crystal & case & method & remark & ¹⁷O C_Q [MHz] \\
\hline
InGaZnO$_{4}$ (amorphous) & O atom (bonded to 2 In, 1 Ga and 1 Zn; 2.54 Å from the defect) at an O vacancy holding one H (charge +1; as H on metal; the missing O was bonded to 2 In, 1 Ga and 1 Zn; nearest metals Ga at 2.0 Å, In at 2.3 Å, Zn at 2.3 Å, In at 2.4 Å and Zn at 3.3 Å) & LAK on r2SCAN geometries & such values missed their lab check; a learned potential made the glass & 2.03 \\